First-principles data

| formula | space group | case | method | result |
|---|---|---|---|---|
| La2O2Cl | P-3m1, No. 164 | - | r²SCAN+rVV10 | volume 20.6 Å³/atom |
| SrAgSn | P-6m2, No. 187 | - | DFT (r2SCAN) | formation energy -0.56 eV/atom |
| Y2PtSn | Amm2, No. 38 | spin-unpolarized | DFT (r2SCAN) | density 8.21 g/cm³; cohesive energy 5.36 eV/atom; states at Fermi level 0.501 per eV per atom |
| CsCrBr3 | C2/m, No. 12 | - | r²SCAN+rVV10 | net magnetic moment 0.00 μB/atom |
| AcTaO4 | P2/c, No. 13 | - | DFT (r2SCAN) | density 8.86 g/cm³; energy above competing phases 32 meV/atom; cohesive energy 7.31 eV/atom |
| Re2P | Pnma, No. 62 | spin-unpolarized | DFT (r2SCAN) | formation energy -0.31 eV/atom |
| ScVCO2 | P3m1, No. 156 | - | hybrid DFT (HSE06) | calculated band gap 0.37 eV |
| NaFe2F6 | P2 | - | r²SCAN+U | largest atomic moment 4.05 μB; magnetisation 0.00 T; lead of parallel spins over the best other order -24 meV per magnetic atom |